Simulation summary

Hf3RuZn2 (#123) was studied in r2SCAN meta-GGA, where its plasma energy equals 2.20 eV, its vF,rms equals 3.98 ×10⁵ m/s, its resistivity–mean free path product (ρλ) equals 42.1 ×10⁻¹⁶ Ω m², its smallest intraband plasma frequency equals 2.03 eV, its highest plasma frequency ωp in any direction equals 2.52 eV and its resistivity scaling figure of merit ρλ for the best axis equals 31.4 ×10⁻¹⁶ Ω m². Within r2SCAN+rVV10 shifted to the HSE06 gap, CsZn2PuBr8 (#148) is found to have a long-wavelength index of refraction of 1.80, a high-frequency dielectric constant of 3.23, a refractive index at 589 nm of 1.83, a birefringence in the long-wavelength limit of 0.017, a birefringence at a wavelength of 589 nm of 0.018 and an Abbe's number of 37. CsPu2Cl8 (#123) was studied in r2SCAN+rVV10, where its magnitude of ms(Pu) with SOC equals 4.22 μB and its net spin magnetisation including spin-orbit coupling equals 8.69 μB per formula unit. ScMnSb2 (P4/nmm) was studied in r2SCAN meta-GGA, where its average net Bader charge per Sc atom equals 1.52 e, its average net Bader charge per Mn atom equals 0.46 e and its average net Bader charge per Sb atom equals -0.99 e. Within r2SCAN meta-GGA, LaZrTiIr2 (I-4m2) is found to have a V/N of 21.5 Å3/atom. yttrium metaborate (#72) was studied in HSE06 hybrid DFT, where its computed Eg^dir equals 7.20 eV and its computed electronic band gap Eg with SOC included equals 6.93 eV. Within r2SCAN meta-GGA, LaIrPtIn5 (Imm2) is found to have a bulk modulus B0 of 91 GPa. Within r2SCAN meta-GGA, Ca2RhGa12 (#123) is found to have a principal EFG component Vzz at the Ca site of 1.05 ×10²¹ V/m², an EFG asymmetry (Ca) of 0.00, a size of the Ca NMR quadrupolar coupling CQ of 1.04 MHz and a highest nuclear quadrupole resonance frequency of calcium of 0.222 MHz.